First-principles data

Within DFT (PBEsol), orthorhombic Fe5Ni6Cu(010) surface (Cmmm) (15.8 Å slab) is found to have a mean distance to the nearest neighbour of 2.454 Å, a distance between the film's outermost nuclei of 14.10 Å and a shortest distance between two atoms of 2.423 Å. Within HISS+SOC, the (010) surface of InGa4NAs4 (Cm) (7.8 Å film) (remark: doubtful: it includes the strain energy of another functional's geometry) is found to have a surface energy of 0.52 J/m². Within hybrid DFT (HSE06), the point defect Ta_Nb in tetragonal CaNb2Ir2 (I4/mmm) (1/10 substitution) is found to have a density of states within about 0.4 eV of the Fermi level of 0.396 states/eV per atom. Within MACE-MPA-0 (machine-learned potential), trigonal Ca2MgO3 (P-3m1) (remark: without LO-TO splitting) is found to have a highest zone-center phonon of 545 cm⁻¹. Within r2SCAN+D3(BJ)-ATM, the point defect Ru_Ti in geikielite (MgTiO3) (R-3) (1/14 substitution) is found to have a net spin moment of the cell of 2 μB and a largest spin moment on one atom of 1.298 μB. The (010) surface of CeCrS3 (Pnma) (5.6 Å film) was studied in PET-OMat-S (machine-learned potential), where its surface energy equals 0.77 J/m². A neutral Sc vacancy in ScPdNi4 (F-43m) (24-atom cell, from the pure elements) was studied in hybrid DFT (HSE06) (remark: doubtful: it includes the strain energy of another functional's geometry), where its formation energy equals 5.53 eV. Within hybrid DFT (HSE06), the (001) surface of MnSe2O5 (C2/c) (7.6 Å film) is found to have an ionization energy of 6.32 eV.